DFT results

formula	symmetry	system	functional	result
monoclinic Co6Pd2Ni intermetallic	No. 12	-	EAM (force field)	shear modulus (Hill average) 55.92 GPa; Young's modulus (Hill average) 151.3 GPa; highest zone-centre vibration of the computed cell 267.5 cm⁻¹; Poisson's ratio (Hill average) 0.353; longitudinal speed of sound in a polycrystal 5.078 km/s; transverse speed of sound in a polycrystal 2.423 km/s
hexagonal zirconium tin silicide (Zr5Sn3Si)	No. 193	Sb at the Sn position (SbSn), 1 in 12	PET-MAD-S 1.6 (machine-learned potential)	substitution energy -0.47 eV
trigonal magnesium lead selenide (MgPb2Se3)	No. 164	(10-10) surface, 10.8 Å film	SG4	ionization potential 4.35 eV
monoclinic RuSeTe	No. 14	-	PBEsol	lowest optical phonon at the zone centre (negative if imaginary) 98.98 cm⁻¹